An O atom (bonded to 1 In and 2 Ga; 2.85 Å from the defect) at an O vacancy holding one H (charge +1; as H on metal; the missing O was bonded to 2 In, 1 Ga and 1 Zn; nearest metals Ga at 1.9 Å, In at 2.4 Å, In at 2.5 Å, Zn at 2.6 Å and In at 3.4 Å) in amorphous phase of In-Ga-Zn-O with 3:1:1 cation stoichiometry was studied in LAK on r²SCAN geometries (remark: such values missed their lab check; a learned potential made the glass), where its quadrupole coupling C_Q of ¹⁷O equals 4.84 MHz.
One Xe atom in hydrogenated amorphous carbon (a-C:H) with 36% H (modelled as C96H54) (at one cell's bottleneck, in a ring of 15 C atoms, centred 0.39 Å from the nearest atom of the undisturbed glass, closest contact Xe to C 2.04 Å) was studied in r²SCAN on r²SCAN+rVV10 geometries (remark: not checked against measurements; the glass is a bond-switching model; the gas is partly an ion, which semilocal DFT favours), where its barrier to permeation (highest point of the easiest path through the glass, relative to the free gas) equals 9.60 eV and its barrier to diffusion (highest point of the easiest path through the glass, relative to the lowest site) equals 9.54 eV.
a 4-atom In cluster on Ru(0001), with a full layer of H in fcc hollows (minimum-energy configuration found, non-reacted with the surface) was studied in r²SCAN+rVV10 (remark: this method missed its lab check), where its binding energy per atom against isolated adatoms (positive if bound) equals 0.06 eV, its energy to detach one atom as an isolated adatom equals 0.08 eV, its binding energy per atom against free atoms (positive if bound) equals 2.62 eV and its energy to split into adsorbed clusters of 2 and 2 atoms equals 0.17 eV.
A substitutional B impurity at the Si site (B_Si) in CaF2-type CoSi2 was studied in GGA-PBEsol (remark: not checked against measurements), where its lowest principal value of the elastic dipole (positive if it expands the crystal) equals -10.6 eV, its middle principal value of the elastic dipole (positive if it expands the crystal) equals -4.9 eV and its highest principal value of the elastic dipole (positive if it expands the crystal) equals -4.9 eV.
CF2 adsorbed on the hydroxylated (110) surface of rutile SnO2 carrying 4.7 terminal and 4.7 bridging OH per nm² (adsorbed as the whole molecule, 0.78 per square nanometre) was studied in ωB97M-V//r²SCAN+rVV10 (remark: not checked against measurements; depends on the slab's thickness; at best metastable, as a reacted form is lower in r2SCAN+rVV10; a bond of the surface opens), where its adsorption energy (negative if bound) equals -1.47 eV.
An O atom (bonded to 3 Ga; 2.64 Å from the defect) at an O vacancy (charge 0; the missing O was bonded to 3 Ga; nearest metals Ga at 1.3 Å, Ga at 1.7 Å, Ga at 3.0 Å, Ga at 3.2 Å and Ga at 3.3 Å) in amorphous Ga2O3 was studied in HSE06 on r²SCAN geometries (remark: such values missed their lab check; a learned potential made the glass; includes a lasting rearrangement of the glass), where its quadrupole coupling C_Q of ¹⁷O equals 5.07 MHz.
TiN(111) with 1 ML NH on the next N sites and adsorbed GeH4 (adsorbed as the whole molecule, 1.08 per square nanometre) was studied in r²SCAN+rVV10 (remark: not checked against measurements; an idealized termination), where its adsorption energy (negative if bound) equals -0.22 eV.
an adsorbed SiF layer on the Si-terminated (021) surface of C49-phase TiSi2 (lattice constants a < c < b) (supercell area of 1.36 nm²) was studied in RPBE//rev-vdW-DF2 (remark: not checked against measurements), where its mean formation energy per adsorbate (0.7 per nm², against HF(g), SiH4(g) and H2(g)) equals -1.37 eV, its mean formation energy per adsorbate (2.2 per nm², against HF(g), SiH4(g) and H2(g)) equals -1.31 eV, its mean formation energy per adsorbate (3.7 per nm², against HF(g), SiH4(g) and H2(g)) equals -1.16 eV and its mean formation energy per adsorbate (11.1 per nm², against HF(g), SiH4(g) and H2(g)) equals -0.75 eV.
A Zn atom (bonded to 5 O; 3.46 Å from the defect) at interstitial H (charge -1; as H on metal; nearest metals In at 1.8 Å, In at 1.9 Å, Ga at 3.1 Å, Ga at 3.3 Å and In at 3.3 Å) in amorphous phase of In-Ga-Zn-O with 10:1:1 cation stoichiometry was studied in r²SCAN (remark: such values missed their lab check; a learned potential made the glass; usually not the lowest form at this charge; includes a lasting rearrangement of the glass), where its quadrupole coupling C_Q of ⁶⁷Zn equals 13.9 MHz and its field-gradient asymmetry η equals 0.25.
Within ωB97X-D3(BJ), the transition state for the gas-phase protolysis reaction TaF5 + HI → TaF4I + HF (on the singlet potential energy surface) is found to have a H-F distance (forming bond) of 1.26 Å and a H-F Mayer bond order (forming bond) of 0.32.
the cleavage of the Ge–Si bond by aqueous F⁻ in the GeH(OH)2-SiH3 cluster model of SiGe (with 3 extra explicit water molecules and 1 M etchant, via a direct route with no adduct, other than the lowest route identified) was studied in PBE0-D3(BJ)/SMD//B3LYP-D4 (remark: this method missed its lab check; ωB97M-V's barriers for Ge and SiGe are far above those from measured etch rates), where its Gibbs energy barrier at 25 °C (largest rise from the reactants or any minimum reached first) equals 132.5 kJ/mol.
Within HSE06 on r²SCAN+rVV10 geometries, a slab model of the monoclinic HfO2 (100) surface (P21/c, free-standing, 6 cation layers) (equilibrium in-plane lattice, per-area values based on the as-cut area, adsorbate-free) (remark: this method missed its lab check; the k-mesh can miss a band edge) is found to have an ionisation energy (from the bulk band edge, mean of both faces) of 8.68 eV.